DFT results

orthorhombic Zn4BeSe3Te2 (No. 44) | r2SCAN | energy of formation: -0.69 eV per atom
ReAlSi (I4mm) | WC | energy of formation: -0.49 eV per atom